Calculated properties

Se4 V1 (C2/c) by r2SCAN+rVV10 -> heat of formation -0.51 eV/atom